Computed values

HfSn3O5 (hafnium tin oxide) (C2/m) / r2SCAN+rVV10 / theoretical energy gap: 1.57 eV
MgTe (P63/mmc) / HSE06 / theoretical energy gap: 1.33 eV [experiment: MgTe (phase not stated): band gap = 3.5 eV (approximate)]
K2SrCdSb2 (potassium strontium cadmium antimonide) (Pmc21) / HSE06 / theoretical energy gap: 0.90 eV
scheelite-type YAsO4 (I41/a) / DD-RSH-CAM with spin-orbit coupling / theoretical energy gap: 7.82 eV
ordered Ge0.5Si0.5Se2 (Pmna) / r2SCAN+rVV10 / theoretical energy gap: 1.84 eV
Ca2MgO3 (calcium magnesium oxide) (Cmcm), no spin / r2SCAN / theoretical energy gap: 4.68 eV
Cl2 Cs2 I4 Te1 (C2/m) / HSE06 / theoretical energy gap: 2.19 eV
Na2FePdF7 (sodium iron palladium fluoride) (Imma) / r2SCAN+U / theoretical energy gap: 1.81 eV
As2 Ca1 S6 Si1 (P21) / r2SCAN / theoretical energy gap: 2.21 eV
Ba1 Fe2 Ge1 Se6 (P21212) / r2SCAN / theoretical energy gap: 1.02 eV
Ca3NbO5 (calcium niobium oxide) (P21/c) / HSE06 / theoretical energy gap: 2.18 eV
KBa4Bi3O (potassium barium bismuth oxide) (I4/mcm) / HSE06 / theoretical energy gap: 1.34 eV